First-principles data

cadmium sulphide (P6<sub>3</sub>mc) by LDA → calculated minimum direct band gap 0.892 eV [experiment: CdS (sphalerite, F-43m): band gap = 2.42 eV (298 K)]
BiNi<sub>3</sub>F<sub>12</sub> (Im-3m) by PBE+U → highest spin moment of any atom 1.720 μB
HfTiO4 (Cm), +3% biaxial strain in the (010) plane by r2SCAN (remark: doubtful) → conduction-band effective mass 5.05 mₑ
InGa2AlO6 (Cm), +1.6% biaxial strain in the (001) plane by PBEsol → longest Al–X distance (X = first-shell neighbor) 1.825 Å, ε<sub>⊥</sub> (normal to the (001) plane) -0.942 %
palladium diphosphide (C2/c) by TPSS (remark: doubtful: it includes the strain energy of another functional's geometry) → enthalpy of formation -0.4 eV/atom
ordered Ga<sub>0.75</sub>Al<sub>0.25</sub>N (P3m1), +0.5% biaxial strain in the (10-10) plane by GFN1-xTB (tight binding) → E<sub>strain</sub> 0.399 meV per atom, mean in-plane stress (negative in compression) 0.974 GPa
Sr<sub>2</sub>CaWO<sub>6</sub> (Fm-3m), at 6 GPa by PBEsol → lattice constant a 8.104 Å, volumetric mass density 6.178 g/cc, mean nearest-neighbour distance 2.115 Å, shortest Sr–neighbor distance in the first coordination shell 2.868 Å, longest Sr–X distance (X = first-shell neighbor) 2.868 Å, (V − V<sub>0</sub>)/V<sub>0</sub> -4.123 %
B<sub>2</sub>NP (P3m1) by RPBE → incompressibility 204 GPa
B<sub>4</sub>As<sub>3</sub>Sb (Cm), -3% biaxial strain in the (001) plane, other dimensions held by PBEsol → lowest q = 0 optical phonon frequency ν<sub>opt</sub> (minus sign if imaginary) 108.8 cm⁻¹
CaF2-type cobalt disilicide by PBE (remark: without LO-TO splitting) → top zone-centre optical mode 332 cm⁻¹
trigonal ordered ZnTe0.25S0.25Se0.5 (P3m1, trigonal), +2% biaxial strain in the (0001) plane, other dimensions held by PET-OMAD-S (machine-learned potential) → E<sub>strain</sub> 7.654 meV per atom, mean in-plane stress (negative in compression) 2.561 GPa
In2GaNAs2 (Imm2) by r2SCAN → electronic density of states near the Fermi level (within about 0.2 eV) 0.038 states/eV per atom
Sn<sub>5</sub>Zn<sub>3</sub>S<sub>7</sub>Se (P3m1) by PBE (remark: doubtful: the gap is so narrow that the bands may be inverted) → harmonic mean of the directional hole effective masses 0.467 mₑ
BaSnTi2O6 (Amm2) by WC → enthalpy of formation -2.9 eV/atom
Na<sub>2</sub>NbOsO<sub>6</sub> (R-3) by MACE-MPA-0 (machine-learned potential) → elastic stiffness coefficient c<sub>44</sub> 45.22 GPa
Eu3Co3Sb4 (I-43d) by PBE+U → lattice constant a 9.799 Å